First-principles data

Calculations on Ra2LaOsO6 (space group Fm-3m) with HSE06 (remark: not the ground state) yield a computed largest energy gap near the Fermi level of 1.853 eV, a computed energy of the lowest unoccupied state relative to the highest occupied state of 1.853 eV and a largest on-site spin moment of 1.703 μ_B. With MS0, we obtain for the (11-20) surface of Cs2NaMnH6 (space group P-3m1) (9.3 Å film) an IP of 2.3 eV. Calculations on a sheet of HfTaS2Se2 (space group P2/m) (2 layers) with r2SCAN+D3(BJ) yield a mean density of states in a window of roughly ±0.2 eV centred on EF of 0.356 states/eV per atom. Calculations on Hf2V2C3 (space group C2/m) with SevenNet-l3i5 (machine-learned potential) yield a GH of 101.5 GPa, an aggregate Young's modulus Y (VRH) of 262.4 GPa, a Voigt-Reuss-Hill Poisson ratio ν_VRH of 0.292, a polycrystalline longitudinal sound velocity of 5.978 km s⁻¹, a transverse acoustic velocity vT in polycrystalline form of 3.239 km s⁻¹ and a Debye temperature from elastic wave velocities of 468.3 K.